Compound & Space group & System & Method & Result \\
\hline
AlGaMgSe$_{2}$Te$_{2}$ & #5 & - & GGA-PBEsol & harmonic mean of the directional hole effective masses 0.324 mₑ; Voigt–Reuss–Hill shear modulus 17.16 GPa; polycrystalline Young's modulus (Hill) 43.85 GPa; VRH Poisson's ratio 0.278; speed of sound (longitudinal, polycrystalline) 3.525 km/s; polycrystalline transverse sound velocity 1.956 km/s \\
tungsten ditelluride & #187 & 2D form, 1 layer & vdW-DF-cx & harmonic mean of the directional hole effective masses 0.438 mₑ \\
CuCd2GaTe2S2 & C2 & - & r²SCAN & harmonic mean of the directional hole effective masses 0.334 mₑ; mixing enthalpy with respect to I$\bar{4}$2m CuCd$_{2}$GaTe$_{4}$ and I$\bar{4}$2m CuCd$_{2}$GaS$_{4}$ 27.58 meV per atom \\
TlSO2F & P21/m & - & r²SCAN & harmonic mean of the directional hole effective masses 1.801 mₑ \\